Calculated properties

a-InGaZnO (In:Ga:Zn = 2:1:2) with one O atom replaced by N, at an O site originally bonded to Zn at 2.03 Å, Zn at 2.08 Å, In at 2.11 Å, In at 2.25 Å, Fermi level at the conduction band minimum, against ½N2 and ½O2
functional: DFT-HSE06
remark: a learned potential made the glass; not checked against measurements, and a related check on crystals missed; a single hole may be bound too weakly; one site in one model
defect formation energy E^f[X^q] for q = 0: 4.65 eV

alpha-quartz SiO2 (P3221, no. 154), H_i-O_i complex, in its lowest form at each charge
functional: DFT-HSE06
remark: the supercell may bias an open shell's anisotropy; not checked against measurements
(+1/0) charge transition level above the VBM at -1.5% hydrostatic volume change: 2.268 eV
(+1/0) charge transition level above the VBM at +1.5% hydrostatic volume change: 2.195 eV
ε(+1/0) − E_VBM at -2% biaxial (001) strain: 2.354 eV
ε(+1/0) − E_VBM at +2% biaxial (001) strain: 2.082 eV
defect level E(+1/0) − E_v in the most stable orientation, uniaxially stressed along [100] to -1% strain: 2.269 eV
defect level E(+1/0) − E_v in the most stable orientation, uniaxially stressed along [100] to +1% strain: 2.193 eV

a-InGaZnO4, reaction Zn-O + H2O → Zn-OH + H-O of one molecule with one Zn-O bond, lowest found in a search over such bonds
functional: rev-vdW-DF2 on r²SCAN+rVV10 geometries
remark: barely checked against measurements; a learned potential made the glass; probably about 0.2 eV too low, to judge by coupled cluster on molecules; the search is unsure in glasses with a metal; the molecule may have easier ways to react; the attacked bond doesn't fully break
transition-state energy relative to the gas-phase molecule and pristine glass: 0.16 eV

AlFI3(a) → AlFI2(a) + I(a) on IrAl(110)-Al/Ir
functional: harmonic transition-state theory on r²SCAN+rVV10//rev-vdW-DF2
remark: the same calculation in rev-vdW-DF2 missed its lab check on barriers; the saddle has no imaginary mode on a rigid slab; the barrier may be too low, as DFT didn't follow the whole path
log10 k_b (s⁻¹ per site, unit coverages) at 300 °C: 7.3

gas-phase reaction SeCl2 → SeCl + Cl
functional: ωB97M-V//PBE0-D3(BJ)
enthalpy of bond dissociation at 298 K: 242.2 kJ/mol
reaction free energy at 298 K and 1 bar: 208 kJ/mol
reaction free energy at 500 K and 1 bar: 184 kJ/mol
reaction free energy at 700 K and 1 bar: 160 kJ/mol

the gas-phase dissociative ionization e⁻ + nOctSH → CH3CH2CH2CH2CH2CH2CH2CH2S + H⁺ + 2 e⁻, parent molecule: 1-octanethiol
functional: CCSD(T)//ωB97X-D3(BJ)
remark: not checked against measurements
thermochemical threshold at 0 K: 17.27 eV

fifth transition state in the aqueous cleavage of the Si-N bond of Si(NH2)2-NH in the ring Si(NH2)2NH(SiH2NH)2 (a cluster model of silicon nitride) by HF with H3O⁺, 3 further explicit waters, etchant at 1 mol/L, its parts already together, associative path; at this point: Si-N breaks
functional: ωB97M-V/SMD//B3LYP-D4
bond order (Wiberg) of the Si–N linkage to the departing fragment: 0.14
IAO-derived charge of the silicon center: 1.82 e
partial charge on the leaving nitrogen from intrinsic atomic orbital analysis: -1.00 e

nitrogen-doped silicon (Fd-3m) with a substitutional dopant concentration of 7.7×10²⁰ cm⁻³ (1.56 at.%), periodic array of neutral dopants, at the undoped r2SCAN lattice, site symmetry 3m, no spin-orbit coupling
functional: LAK on r²SCAN geometries
remark: not checked against measurements; another form is close in energy, and other methods may prefer it; other states lie between the host-like edges
calculated shift in bandgap energy from the undoped to the doped crystal (host-like band edges): -0.040 eV

gas-phase reaction SiH3(nPr) → SiH4 + propene
functional: transition-state theory on ωB97M(2)//PBE0-D3(BJ)
remark: not checked against measurements
log10 of the HPL rate constant k∞ in s⁻¹ at 200 °C: -22.9
log10 of the HPL rate constant k∞ in s⁻¹ at 300 °C: -16.6
log10 of the HPL rate constant k∞ in s⁻¹ at 400 °C: -12.2

Mg at the [1-10]-tilt Σ11 (113) symmetric grain boundary in fcc Ir, substituting for Ir, 1.17 solute atoms per nm²
functional: PBEsol with spin–orbit coupling + Landauer transport
remark: the same calculation in r2SCAN missed its lab check on pure metals' clean boundaries; may not be converged
segregation-induced change in GB specific resistance: 0.087 fΩ m²
area-normalized resistance: 0.415 fΩ m²
mean reflection coefficient for electrons: 44.6 %
Landauer conductance per unit area: 1.074 ×10¹⁵ S/m²

gaseous WO2H2, name: dihydridodioxotungsten
functional: ωB97M-V//ωB97X-D3(BJ)
oxygen 2p content of the orbital vacated by vertical electron removal: 98 %
root-mean-square radius of the orbital emptied on vertical ionisation: 1.6 Å

gas-phase negative ion formation via e⁻ + (SiCl3)2O → SiCl3OSiCl2⁻ + Cl, parent molecule: hexachlorodisiloxane
functional: B2GP-PLYP-D3(BJ)//ωB97X-D3(BJ)
remark: not checked against measurements
thermochemical threshold at 0 K: 1.77 eV

elementary step *AlF + *H → *Al + *HF over Mo(111)
functional: harmonic transition-state theory on r²SCAN+rVV10//rev-vdW-DF2
remark: the same calculation in rev-vdW-DF2 missed its lab check on barriers
log10 of the forward rate constant in s⁻¹ at 200 °C, per site at unit coverages: -10.3
log10 of the forward rate constant in s⁻¹ at 300 °C, per site at unit coverages: -6.2
log10 of the forward rate constant in s⁻¹ at 400 °C, per site at unit coverages: -3.2
log10 k_b (s⁻¹ per site, unit coverages) at 300 °C: 9.4

near-interfacial V_O in model 2 of an amorphous SiO2/InGaZnO4 bilayer, both layers amorphous, 6.4 Å into the amorphous InGaZnO4 from interface 2, total charge 0, reaction: the O vacancy + H2 → 2 H on its cations
functional: HISS
remark: one path at one site in one model; an end point may not be fully relaxed; more than one step, with one saddle converged; not checked against measurements
relative energy of the transition state (zero: separated neutral site and H2 gas molecule): 1.44 eV

hydroxylated wurtzite ZnO(0001) (5.6 bridging OH/nm²), surface Zn atom (bonded to 5 O; 1.2 Å below the adsorbate-free surface's top heavy atom; one of 2 alike) beside the adsorbed product of the step OH* + EtSH → SEt* + H2O, coverage 0.92 per nm²
functional: r²SCAN ΔSCF on r²SCAN+rVV10 geometries
remark: its lab check passed, but had no case like this; the slab has an unscreened polarization field; the product may have lower forms
final-state term of ΔE_B(Zn 2p3/2) relative to the substrate peak: 0.34 eV

TaSnS2 (P63/mmc, no. 194), r2SCAN structure
functional: LAK
areal ballistic conductance for transport normal to the (0001) plane: 0.111 ×10¹⁵ S/m²
areal ballistic conductance for transport normal to the (10-10) plane: 0.382 ×10¹⁵ S/m²
areal ballistic conductance for transport normal to the (11-20) plane: 0.365 ×10¹⁵ S/m²
areal ballistic conductance for transport normal to the (10-11) plane: 0.382 ×10¹⁵ S/m²